Q: What does r2SCAN+rVV10 give for a surface Zn atom (bonded to 4 O; 1.2 Å below the adsorbate-free surface's top heavy atom; one of 3 alike) beside reacted B2H6 (rearranged) on hydroxylated w-ZnO(0001) with a bridging OH coverage of 5.6 nm⁻² (surface concentration Γ = 0.92 nm⁻²) (remark: the slab has an unscreened polarization field; other products may be lower)?
A: The shortest bond length Zn-O is 1.98 Å and the longest bond length Zn-O is 2.21 Å.

Task: estimate the PBE0-D3(BJ)/SMD//B3LYP-D4 result for the cleavage of the Si–Si bond in the Si cluster model SiH$_2$(SiH$_3$)-SiH$_3$ by HF in water (direct reaction in 1 M etchant without forming an adduct, 4 extra explicit solvent waters) (remark: this method missed its lab check).
Answer: Gibbs energy of the reactant complex relative to the separated reactants (25 °C) 30.0 kJ/mol, Gibbs energy of the transition state relative to the separated reactants (Si-F forms, Si-Si breaks and 3 H transfers, 25 °C) 112.5 kJ/mol and Gibbs energy of the product complex relative to the separated reactants (25 °C) -17.5 kJ/mol

Q: What does rev-vdW-DF2//r2SCAN+rVV10 give for F$_2$ on an unpassivated rutile TiO$_2$(110) surface (0.87 intact molecules per nm²) (remark: not checked against measurements; depends on the slab's thickness; at best metastable, as a reacted form is lower in r2SCAN+rVV10)?
A: The adsorption energy (negative if bound) is -0.28 eV.

Task: estimate the r²SCAN result for an O atom (bonded to 3 Ga; to 3 Ga and 1 Zn without the defect; 2.56 Å from the defect) at an O vacancy holding one H (charge -1; as H on metal; the missing O was bonded to 1 In, 1 Ga and 1 Zn; nearest metals Ga at 1.7 Å, In at 2.0 Å, Zn at 2.2 Å, Ga at 3.2 Å and Ga at 3.7 Å) in amorphous indium gallium zinc oxide with an atomic ratio of In:Ga:Zn = 1:4:1 (remark: not checked against measurements; a learned potential made the glass; metals trap two of the electrons, and in HSE06 such forms are almost never as stable as charge +1; without the cell's charged background, about 0.2 eV higher per unit of positive charge; with the core hole its sign may differ).
Answer: initial-state O 1s binding-energy shift (relative to its element's mean in the defect-free film) 0.21 eV and initial-state O 1s binding-energy shift (relative to the same atom without the defect) -0.03 eV

Q: What does optB88-vdW//rev-vdW-DF2 give for CH$_2$OH* → HCHO* + H* on the Al-terminated D0₂₃ ZrAl$_3$(110) surface (remark: not checked against measurements)?
A: The reaction energy (each species adsorbed separately) is -0.43 eV.

Q: What does PBEsol on HSE06 geometries give for a cobalt substitutional on aluminum (Co$_{\mathrm{Al}}$) in wurtzite AlN (charge 0, spin 2, about Cs symmetry, nucleus: Al with 4 N at 1.89 to 1.90 Å, 3.11 Å from the atom with the most spin, mean of 2 alike) (remark: not a gapped ground state in this method; the isotropic part lacks core polarization)?
A: The isotropic ²⁷Al hyperfine coupling a is 3.63 MHz and the axial ²⁷Al hyperfine coupling b (A∥ = a + 2b) is 0.73 MHz.

Q: What does HSE06 ΔSCF on r2SCAN+rVV10 geometries give for a surface O atom (bonded to Zr, and to Si of the adsorbate; 0.4 Å above the adsorbate-free surface's top heavy atom) beside the adsorbed product of the step O-H* + SiH2Cl2 → O-SiH2Cl* + HCl on hydroxylated monoclinic ZrO$_2$(-111) surface (4.5 bridging OH/nm²) (surface concentration Γ = 0.75 nm⁻²) (remark: its lab check passed, but had no case like this; the product may have lower forms)?
A: The core-level O 1s binding energy (from the vacuum level of the adsorbate-free surface, calibrated to one measured line) is 534.79 eV and the core-level O 1s binding-energy shift (relative to the substrate's own line) is 0.16 eV.

Task: estimate the transition-state theory on rev-vdW-DF2 with r2SCAN+rVV10's prefactor result for a single Zr adatom supported on a WS$_2$ monolayer sheet (remark: the same calculation in r2SCAN+rVV10 missed its lab check on barriers; a closer site of lower spin may have been missed; the adatom is metastable, as it's lower once it enters or rearranges the surface).
Answer: rate per path of hopping in the easiest direction (25 °C) 1300 s⁻¹, rate per path of hopping in the easiest direction (100 °C) 130000 s⁻¹, rate per path of hopping in the easiest direction (250 °C) 2.4e+07 s⁻¹ and rate per path of hopping in the easiest direction (400 °C) 4.4e+08 s⁻¹

Q: What does HSE give for a fluorine substitutional on oxygen (F$_{\mathrm{O}}$) in alpha-Al$_2$O$_3$ (spin magnetic moments of 1 and 0 μB in charge states 0 and -1, respectively) (remark: one charge is never the lowest (negative U); it has rearranged away from the named sites)?
A: The transition level above valence band (0/-1) is 6.99 eV and the transition level below conduction band (0/-1) is 1.13 eV.

Task: estimate the DD-PBE0 on HSE06 geometries result for a substitutional ruthenium dopant (Ru$_{\mathrm{Ge}}$) in diamond-cubic Ge (Fd-3m) (at the measured lattice, charge -1, spin 1/2, about C3v symmetry, nucleus: Ge with 1 Ru at 2.37 Å and 3 Ge at 2.45 Å, 2.37 Å from the atom with the most spin) (remark: sensitive to the k-mesh; rough, as it's sensitive to the k-mesh; the isotropic part lacks core polarization).
Answer: isotropic ⁷³Ge hyperfine coupling a -32.9 MHz and axial ⁷³Ge hyperfine coupling b (A∥ = a + 2b) -2.40 MHz

Task: estimate the r2SCAN+rVV10 result for the band of the Mo-O stretch of O bonded to Ga and Mo (the lower in wavenumber of 2 such; one mode per cell) at the reacting site after the step O-MoO2Cl* + H2O → O-MoO2(OH)* + HCl (earlier: MoO2Cl2 binds at O-H and loses Cl as HCl) on a-InGaZnO$_4$ with 6.9 surface OH sites per nm² (lateral cell size 1.2 nm²) (remark: such values missed their lab check in r2SCAN+rVV10; one small patch, and a learned potential made the glass; the product may have lower forms).
Answer: harmonic wavenumber 823 cm-1

Q: What does r²SCAN give for a Ga atom (bonded to 4 O; 2.90 Å from the defect) at an O vacancy holding one H (charge +1; as H on metal; the missing O was bonded to 4 In; nearest metals In at 2.2 Å, In at 2.4 Å, In at 2.6 Å, In at 2.7 Å and Ga at 2.9 Å) in amorphous InGaO_x (In/Ga = 3/1) (remark: not checked against measurements; a learned potential made the glass; without the cell's charged background, about 0.2 eV higher per unit of positive charge; with the core hole its sign may differ)?
A: The initial-state Ga 1s binding-energy shift (relative to its element's mean in the defect-free film) is 0.14 eV and the initial-state Ga 1s binding-energy shift (relative to the same atom without the defect) is -0.03 eV.

Task: estimate the HSE result for a boron–aluminum defect pair (B$_{\mathrm{Si}}$–Al$_{\mathrm{Si}}$) in zinc-blende SiC (3C polytype, charge -1, spin 1/2, about Cs symmetry, nucleus: C with 1 B at 1.69 Å, 2 Si at 1.89 Å and 1 Al at 2.12 Å, with the most spin).
Answer: isotropic ¹³C hyperfine coupling a 36.9 MHz, axial ¹³C hyperfine coupling b (A∥ = a + 2b) 38.7 MHz, net spin on the atom (in its Voronoi cell) 0.404 electrons, net s spin on the atom (in its PAW sphere) 0.012 electrons and net p spin on the atom (in its PAW sphere) 0.218 electrons

Q: What does r²SCAN give for Pd on C's site in C (Fd-3m) (net spin 2 μB at charge 0 and 3 μB at charge -1) (remark: the spin is unsure; such values missed their lab check)?
A: The relaxation energy (charge 0, from the geometry of charge -1) is 0.19 eV, the Huang Rhys factor (charge 0, from the geometry of charge -1) is 4.8, the effective phonon energy (charge 0, along the 0/-1 configuration coordinate) is 41 meV, the relaxation energy (charge -1, from the geometry of charge 0) is 0.18 eV, the Huang Rhys factor (charge -1, from the geometry of charge 0) is 4.7 and the effective phonon energy (charge -1, along the 0/-1 configuration coordinate) is 38 meV.

Task: estimate the ωB97X-D3(BJ) result for the reactant complex of the gas-phase abstraction Co(tmeda)Cl2 + NH2 → Co(CH3N(CH2)CH2CH2N(CH3)CH3)Cl2 + NH3 (triplet; tmeda: tetramethylethylenediamine) (remark: spin-contaminated).
Answer: entropy at 298 K and 1 bar relative to the separated reactants -170.5 J/(mol K), Co-N distance (additional bond between the two reactants) 1.92 Å, Co-N Mayer bond order (additional bond between the two reactants) 0.83, total Hirshfeld charge on the first reactant's atoms 0.05 e and net spin population on the first reactant's atoms 2.42

Task: estimate the r2SCAN molecular dynamics result for one impact of a neutral 25 eV Kr atom on Si(100)-(2×1), with one H on each dimer atom (incident along the normal, on a line that passes 1.92 Å from Si 1.2 Å below the top and 0.14 Å from Si 2.5 Å below the top, slab at 0 K, depths below the host's highest atom, negative above it) (remark: one trajectory, not a mean).
Answer: kinetic energy of the projectile (at 1.3 fs) 25.02 eV, kinetic energy of the projectile (at 9.8 fs) 24.96 eV, kinetic energy of the projectile (at 18.4 fs) 24.77 eV, kinetic energy of the projectile (at 27.1 fs) 24.16 eV, kinetic energy of the projectile (at 35.9 fs) 22.17 eV and kinetic energy of the projectile (at 45.4 fs) 17.01 eV

Task: estimate the r2SCAN+rVV10 on rescaled rev-vdW-DF2 geometries result for substitutional S at a top-layer Si site of the Si/Ti-terminated Ti$_5$Si$_3$(0001) surface (remark: the same calculation in rev-vdW-DF2 missed its lab check on pure metals; the slab may have a lower magnetic state; reference state: not fully relaxed).
Answer: segregation energy (from the like site 5.1 Å deep, negative if this site is favored) -1.49 eV

Task: estimate the LAK on r2SCAN geometries result for a Ga atom (bonded to 4 O; 3.17 Å from the defect) at interstitial H (charge -1; as a hydroxyl; nearest metals Ga at 2.4 Å, Zn at 2.7 Å, Ga at 2.7 Å, Ga at 3.0 Å and Zn at 3.1 Å) in amorphous Ga-Zn oxide (Ga:Zn = 2:1) (remark: such values missed their lab check; a learned potential made the glass; metals trap two of the electrons).
Answer: quadrupole coupling C_Q of ⁷¹Ga -22.2 MHz

Task: estimate the r2SCAN ΔSCF on r2SCAN+rVV10 geometries result for an Al atom (bonded to 3 C, and to O of the surface) of intact adsorbed AlEt3 on β-Si$_3$N$_4$ (0001) with surface densities of 6.0 nm⁻² for OH and 6.0 nm⁻² for NH (surface concentration Γ = 0.67 nm⁻²) (remark: its lab check passed, but had no case like this; the surface is metastable, as it has a lower form; its calibration, in a metal, may not carry over).
Answer: core-level Al 2p3/2 binding energy (from the vacuum level of the adsorbate-free surface, calibrated to one measured line) 77.51 eV

Task: estimate the LAK on r2SCAN geometries result for an In atom (bonded to 5 O; to 6 O without the defect; 3.04 Å from the defect) at interstitial H (charge -1; as H on metal; nearest metals Zn at 1.7 Å, Zn at 1.7 Å, Zn at 2.5 Å, Zn at 2.7 Å and In at 3.0 Å) in amorphous In-Ga-Zn oxide (In:Ga:Zn = 2:1:3) (remark: such values missed their lab check, which had only other elements; a learned potential made the glass; usually not the lowest form at this charge; includes a lasting rearrangement of the glass).
Answer: quadrupole coupling C_Q of ¹¹⁵In -290 MHz

Q: What does PBEsol on HSE06 geometries give for Tc incorporated on the Ga sublattice in GaN (gallium nitride) (charge +2, spin 1, about C3v symmetry, nucleus: Ga with 4 N at 1.92 to 2.04 Å, 3.21 Å from the atom with the most spin, mean of 3 alike) (remark: the isotropic part lacks core polarization)?
A: The isotropic ⁶⁹Ga hyperfine coupling a is 42.6 MHz and the axial ⁶⁹Ga hyperfine coupling b (A∥ = a + 2b) is 3.79 MHz.

Q: What does rev-vdW-DF2 give for Cu(hfac)(vtms) adsorbed on Al/Cu-terminated θ-CuAl2(101) (hfac: hexafluoroacetylacetonate, vtms: vinyltrimethylsilane, SiC5H12) (remark: some starts fell apart, so it may be short-lived)?
A: The shortest bond from adsorbate Cu to surface Cu is 2.45 Å, the shortest bond from adsorbate Cu to surface Al is 2.51 Å, the shortest bond from adsorbate O to surface Al is 1.86 Å, the shortest bond from adsorbate O to surface Cu is 2.20 Å, the longest Cu-C bond length within the adsorbate is 2.15 Å and the longest C-C bond length within the adsorbate is 1.50 Å.

Task: estimate the PBEsol on HSE06 geometries result for Zr on Si's site next to Zr on Si's site in alpha-quartz SiO2 (P3221) (charge +1, spin 1/2, about C1 symmetry).
Answer: net spin on all the O atoms 1.02 electrons, net spin on all the Si atoms 0.00 electrons and net spin on all the Zr atoms -0.02 electrons

Task: estimate the r2SCAN on HSE06 geometries result for a hydrogen–magnesium defect pair (H$_{\mathrm{i}}$–Mg$_{\mathrm{Hf}}$) in ordered Hf$_{0.5}$Zr$_{0.5}$O$_2$ (Pc) (polar orthorhombic phase, Hf and Zr in alternate (001) planes, charge 0, spin 1/2, about C1 symmetry, nucleus: Hf with 7 O at 2.02 to 2.27 Å, 2.27 Å from the atom with the most spin) (remark: this charge is never the stable one).
Answer: net spin on the atom (in its Voronoi cell) -0.012 electrons

Q: What does rev-vdW-DF2 give for the reaction Ir(MeCp)(cod)* + H* → Ir(cod)* + MeCpH* on Ir(100) (MeCpH: 1-methylcyclopentadiene, cod: 1,5-cyclooctadiene) (remark: this method puts whole depositions too far uphill)?
A: The reaction energy (each species adsorbed separately) is -3.34 eV.

Q: What does r2SCAN+rVV10//rev-vdW-DF2 give for the decomposition HCOOH* → HCO* + OH* at 1.3 (Cp) nm⁻² precoverage on Rh(111) (simulation cell of 1.57 nm² in the surface plane) (remark: not checked against measurements; the slab's lower magnetic state isn't used)?
A: The reaction energy (each species adsorbed separately) is -0.33 eV.

Task: estimate the r²SCAN result for a Ge dangling bond (backed by two Ge and one Si) near the interface of SiO2 on relaxed Si0.25Ge0.75(001) (0.5 Å into the Si0.25Ge0.75 from interface 2, total charge 0, reaction: Ge• + HF → Ge-F + H) (remark: one path at one site in one model; not checked against measurements).
Answer: reaction energy from separated reactants to separated products 1.04 eV

Task: estimate the PBEsol on r2SCAN geometries result for vacancy-mediated migration of iron in RuSi (Pm-3m) (substitutional on the Ru site, paired with a Ru vacancy, chemical potentials limited by the elemental phases or spontaneous vacancy formation, competing compounds neglected) (remark: the same calculation in r2SCAN missed its lab check; an upper bound; diffusion in real samples may be far faster).
Answer: activation energy of diffusion with equilibrium vacancies (Ru-rich) 5.31 eV and activation energy of diffusion with equilibrium vacancies (Si-rich) 4.39 eV

Q: What does r2SCAN+rVV10 give for the reaction O-H* + NbCl5 → O-NbCl4* + HCl (first ligand exchange) on hydroxylated monoclinic HfO2(-111), with 2.3 terminal OH and 2.3 bridging OH per nm² (1.31 nm² cell) (remark: other bonds change too; the saddle covers only part of the step)?
A: The zero-point correction to the activation barrier (from the adsorbed state) is -0.01 eV and the zero-point correction to the transition-state energy (relative to the separated reactants) is 0.02 eV.

Task: estimate the HSE result for a nitrogen–aluminum defect pair (N$_{\mathrm{O}}$–Al$_{\mathrm{La}}$) in A-type La$_2$O$_3$ (charge 0, spin 1/2, on the O site with 6 La at a mean 2.73 Å, about Cs symmetry, nucleus: La with 6 O at 2.38 to 2.75 Å and 1 N at 2.70 Å, 2.7 Å from the atom with the most spin, mean of 2 alike) (remark: this charge is never the stable one; the isotropic part lacks core polarization).
Answer: principal ¹³⁹La hyperfine value (smallest in size) -11.6 MHz, principal ¹³⁹La hyperfine value (middle in size) -18.8 MHz and principal ¹³⁹La hyperfine value (largest in size) -21.9 MHz

Task: estimate the r2SCAN+rVV10 result for the reaction Sn-O + CH3OH → Sn-OCH3 + H-O of one molecule with one Sn-O bond in SnO$_2$ in the amorphous state (initial state with the molecule next to one 1.93 Å bond chosen for a low-lying TS, where the attacked Sn has 5 O neighbors and the leaving O has 2 Sn, at 141° to that bond) (remark: a learned potential made the glass; other bonds change too).
Answer: distance from the attacked Sn to the leaving O 2.02 Å, distance from the attacked Sn to the molecule's O 2.28 Å, distance from the molecule's O to the transferred H 1.00 Å and distance from the leaving O to the transferred H 2.18 Å

Task: estimate the ωB97M-V//r2SCAN+rVV10 result for W(NtBu)2(NMe2)2 adsorbed on fluorinated bixbyite In2O3(111), with 3.4 bridging F per nm² (0.56 intact molecules per nm²) (remark: not checked against measurements; a bond of the surface opens).
Answer: adsorption energy (negative if bound) -2.59 eV